compound; space group; case; theory; remark; result
rhombohedral SiBiSe3; R-3, No. 148; -; r2SCAN+rVV10; -; calculated minimum direct energy gap 1.035 eV
tetragonal ordered MgS0.8Te0.2; I-4m2, No. 119; -; PBEsol; without LO-TO splitting; ω_max(Γ) 380 1/cm
hexagonal PbTe; P63/mmc, No. 194; -; r²SCAN; -; highest phonon frequency at q = 0 for the cell used in the calculation 107.8 1/cm
trigonal InGa2N2As; P3m1, No. 156; +3.6% biaxial strain in the (10-10) plane; PBEsol; without LO-TO splitting; ω_max(Γ) 587 1/cm